Simulation summary

MoReS<sub>4</sub>, isolated sheet, ε<sub>biax</sub> = +1.5% in plane | DFT (PBEsol) | work function φ: 4.51 eV
NbS<sub>2</sub>, isolated sheet, uniaxial strain of +3% in the sheet plane, transverse to the shortest primitive vector, no Poisson relaxation | DFT (PBE) | work function φ: 6.12 eV
C, isolated sheet | HSE06 hybrid DFT (remark: doubtful) | work function φ: 4.27 eV
Hg<sub>3</sub>Ga<sub>3</sub>Se<sub>2</sub>STe<sub>3</sub>, isolated sheet | DFT (PBE) (remark: doubtful) | work function φ: 5.02 eV
ZrTiSe<sub>2</sub>Te<sub>2</sub>, isolated sheet, ε<sub>biax</sub> = +0.75% in plane | HSE06 hybrid DFT (remark: doubtful) | work function φ: 4.93 eV
SnHfZr2Te8, 2D form, biaxial in-plane strain ε = -1.6% | DFT (PBEsol) | work function φ: 4.99 eV
NbMoS<sub>4</sub>, isolated sheet, uniaxial ΔL/L<sub>0</sub> = +1.5% along the in-plane direction orthogonal to a shortest lattice vector | r2SCAN meta-GGA | work function φ: 6.18 eV
RuFeBr<sub>6</sub>, isolated sheet, ε<sub>biax</sub> = -1.6% in plane | DFT (PBE) (remark: doubtful) | work function φ: 5.66 eV
Ti<sub>4</sub>S<sub>4</sub>Te<sub>3</sub>Se, isolated sheet | DFT (PBEsol) | work function φ: 4.81 eV
MoVSe<sub>4</sub>, isolated sheet | DFT (PBEsol) | work function φ: 5.42 eV
CuAlAsI, isolated sheet, ε<sub>biax</sub> = +1.2% in plane | SCAN (remark: doubtful) | work function φ: 4.38 eV
CrNbSe<sub>4</sub>, isolated sheet | revPBE (remark: doubtful) | work function φ: 5.42 eV
Fe<sub>2</sub>STe, isolated sheet | DFT (PBEsol) (remark: doubtful) | work function φ: 4.34 eV
TaSnTe<sub>4</sub>, isolated sheet | DFT (PBEsol) | work function φ: 4.96 eV
Bi<sub>2</sub>TeI<sub>2</sub>, isolated sheet | r2SCAN meta-GGA | work function φ: 4.55 eV
TaMoTe<sub>4</sub>, isolated sheet, ε<sub>biax</sub> = +3% in plane | DFT (PBEsol) | work function φ: 5.12 eV
WTe2, sheet, +2% uniaxial strain in its plane, at right angles to a shortest lattice vector | MS2 | work function φ: 4.52 eV
MoPtS<sub>4</sub>, isolated sheet | DFT (PBEsol) | work function φ: 5.50 eV
NbSnTe<sub>4</sub>, isolated sheet | DFT (PBE) (remark: doubtful) | work function φ: 4.98 eV
NbW2S5Se, sheet | DFT (PBEsol) (remark: doubtful) | work function φ: 5.66 eV
LaI<sub>2</sub>, isolated sheet, ε<sub>biax</sub> = +1.6% in plane | PBE+D3 | work function φ: 3.84 eV
VNBr, isolated sheet, in the NbNBr lattice | DFT (PBE) (remark: doubtful) | work function φ: 5.02 eV
Sn<sub>3</sub>S<sub>4</sub>Se<sub>2</sub>, isolated sheet, in the Mo<sub>3</sub>S<sub>4</sub>Se<sub>2</sub> lattice | DFT (PBE) (remark: doubtful) | work function φ: 5.08 eV
HfSnS<sub>2</sub>Se<sub>2</sub>, isolated sheet, ε<sub>biax</sub> = +1.5% in plane | DFT (PBEsol) | work function φ: 6.01 eV
VZrSe4, sheet | PBE+rVV10L | work function φ: 5.42 eV
SrHfS<sub>6</sub>, isolated sheet | DFT (PBEsol) (remark: doubtful) | work function φ: 6.00 eV
Pt<sub>3</sub>Se<sub>4</sub>Te<sub>2</sub>, isolated sheet | DFT-LDA (remark: doubtful) | work function φ: 5.08 eV
NbTe<sub>2</sub>, isolated sheet, ε<sub>biax</sub> = +2.4% in plane | DFT (PBE) | work function φ: 5.13 eV
TaNbS<sub>2</sub>Se<sub>2</sub>, isolated sheet, ε<sub>biax</sub> = +0.8% in plane | DFT-LDA | work function φ: 5.20 eV
TaWSe<sub>4</sub>, isolated sheet | WC | work function φ: 5.55 eV
VCrCl6, sheet | HSE06 hybrid DFT (remark: doubtful: the run may have ended in a false, metastable or unconverged electronic or spin state) | work function φ: 6.54 eV
TiSn<sub>2</sub>S<sub>3</sub>Se<sub>3</sub>, isolated sheet | DFT (PBEsol) (remark: doubtful) | work function φ: 5.95 eV